Formula	Space group	System	Theory	Remark	Result	experiment
SrHfPt2	Cmmm, #65	-	r²SCAN	-	density of states within about 0.4 eV of the Fermi energy 0.519 states/eV per atom	-
InNiSe2	P-6m2, #187	-	LDA	doubtful	density of states within about 0.4 eV of the Fermi energy 0.715 states/eV per atom	-
CoNi3Cu8	P-3m1	-	GGA-PBEsol	-	density of states within about 0.4 eV of the Fermi energy 0.717 states/eV per atom; spin polarisation near the Fermi level -38.06 %; G_H 73.88 GPa; Young's modulus (Voigt–Reuss–Hill average) 196.0 GPa; elastic stiffness coefficient c11 324.4 GPa; elastic stiffness coefficient c12 141.4 GPa	-
YWO4	C2/c, #15	-	HSE03	doubtful: a missing or small moment may come from starting with too little spin, or none	density of states within about 0.4 eV of the Fermi energy 0.240 states/eV per atom	-
CrFe5Ir2N2	I4/mmm, #139	-	LDA	doubtful	density of states within about 0.4 eV of the Fermi energy 1.020 states/eV per atom; spin polarisation near the Fermi level -28.86 %; maximum spin magnetic moment on a single atom 2.287 Bohr magnetons	-
TiNiPd2	F222, #22	-	LAK	-	density of states within about 0.4 eV of the Fermi energy 0.678 states/eV per atom	-
BaY3Al8	P3m1	-	HISS+SOC	-	density of states within about 0.4 eV of the Fermi energy 0.435 states/eV per atom	-
Pd6AgAu3Sb2	Cm, #8	-	MS-PBEl	doubtful: it relaxed to a cell whose proportions differ from the given one's by over 8%	density of states within about 0.4 eV of the Fermi energy 0.414 states/eV per atom	-
Mg2IrCu3	R-3m, #166	-	r2SCAN+rVV10	-	density of states within about 0.4 eV of the Fermi energy 0.418 states/eV per atom	-
CdCu2O3	Pmmn, #59	-	GGA-PBEsol	-	density of states within about 0.4 eV of the Fermi energy 0.290 states/eV per atom; highest Γ-point phonon frequency of the simulation cell 575.1 1/cm	-
Nb10SnPb	C2/m, #12	-2.25% uniaxial strain along [100]	r²SCAN	-	density of states within about 0.4 eV of the Fermi energy 0.793 states/eV per atom; E_strained − E_unstrained 3.858 meV atom⁻¹; uniaxial stress (tension positive) -2.939 GPa	-
FeCo	Amm2, #38	-	GGA-PBEsol	doubtful	density of states within about 0.4 eV of the Fermi energy 1.588 states/eV per atom; spin polarisation near the Fermi level 3.57 %; maximum spin magnetic moment on a single atom 1.503 Bohr magnetons; ΔE_mix vs. P63/mmc Co and P63/mmc Fe 68.75 meV atom⁻¹	FeCo (Pm-3m): ordered moment = 2.8 μB (for Fe, ordered alloy, approximate, neutron diffraction and magnetization)